With r2SCAN, we obtain for Ga_{Zr} in monoclinic ZrO₂ (charge -1, atom: Zr with 7 O at 2.06 to 2.30 Å, 3.5 Å from the defect) a ground-state q_Bader(Zr) of 2.66 e and a change in Zr Bader charge relative to the perfect crystal of -0.01 e.